Calculated properties

Within RPBE//r2SCAN+rVV10, the etch step (*Ge)2(*SiCl)SiCl + Cl(g) → (*Ge)2SiCl2 + *SiCl• (Cl• breaking the Si-Si dimer bond; Ge in place of two of the site's Si neighbours) on Si(100)-(2×1) passivated with one Cl per dimer atom (two per dimer) (A = 1.18 nm² per surface cell) (remark: not checked against measurements; without the halogen atom's spin-orbit coupling) is found to have an adsorption energy before reaction (negative if bound) of -0.12 eV.

The ligand transfer F* + SiHCl(CH3)2 → Cl* + SiHF(CH3)2, which hands Cl to a top Si atom (originally bonded to 3 O and 1 F) on α-cristobalite SiO2(101) with 4.9 × 10¹⁴ F atoms per cm² (A = 1.63 nm² per surface cell) was studied in rev-vdW-DF2//r2SCAN+rVV10 (remark: not checked against measurements), where its adsorption energy before reaction (negative if bound) equals -0.35 eV, its ΔE_rxn (separated reactants → separated products) equals 0.12 eV, its reaction energy before product desorption, relative to the separated reactants equals -0.11 eV and its energy of the desorbed gaseous product relative to its adsorbed state equals 0.23 eV.